Calculated properties

formula & symmetry & system & theory & remark & result \\
\hline
the gas-phase reaction HfCl(OiPr)3 → Hf(OiPr)3 + Cl & - & - & a collision-limit estimate on r2SCAN-D4//PBE0-D3(BJ) & not checked against measurements & upper bound on log10(k∞/s⁻¹) at 200 °C -39.6; upper bound on log10(k∞/s⁻¹) at 300 °C -29.6; upper bound on log10(k∞/s⁻¹) at 400 °C -22.5 \\
columbium (Nb) & Im$\bar{3}$m & Y substituting for Nb at the unstable stacking fault for 1/2[1$\bar{1}$1] slip on (110) & r²SCAN & not checked against measurements & segregation energy at the site closest to the fault plane (negative = bound) -0.521 eV; Δγ per 1% of sites (dilute random solution estimate) -15.1 mJ/m² \\
a-In-Zn-O (cation ratio In:Zn = 2:1) & - & Zn atom (bonded to 4 O at 1.91 to 2.13 Å), undefected host, quenched structure no. 2 & HSE06 on r2SCAN geometries & such values missed their lab check; a learned potential made the glass & ⁶⁷Zn C_Q 25.4 MHz \\
RuO + H channel of gas-phase Ru(O)H dissociation & - & - & PBE0-D3(BJ)//ωB97X-D3(BJ) & not checked against measurements & ΔE$_{diss}$(0 K) 2.68 eV \\